First-principles data

Compound  Space group  Case  Theory  Remark  Result
TaSi2  P6222  B on Si's site  RPBE  not checked against measurements  formation energy relative to the most stable B site in the extreme Si-rich limit, where a native defect has zero formation energy 1.16 eV
Si2 Zr1  Cmcm  B_i  DFT (PBEsol)  not checked against measurements  formation energy relative to the most stable B site in the extreme Si-rich limit, where a native defect has zero formation energy 1.57 eV
Co1 Si2  Fm-3m  single additional B atom, Co-site kick-out, with the displaced Co kept in the cell  DFT (r2SCAN)  not checked against measurements; probably only metastable against splitting into two defects  formation energy relative to the most stable B site in the extreme Co-rich limit, where a native defect has zero formation energy 0.64 eV; formation energy relative to the most stable B site in the extreme Si-rich limit, where a native defect has zero formation energy 1.58 eV; defect formation energy relative to the lowest-energy B site, with chemical potentials halfway between their extremes 1.11 eV